r2SCAN with semicore states predicts that an In atom (bonded to 6 O at 2.14 to 2.32 Å) in amorphous InGaZnO4 (defect-free, quenched sample 2) (remark: such values missed their lab check, which had only other elements; a learned potential made the glass) has a quadrupole coupling C_Q of ¹¹⁵In of -94 MHz.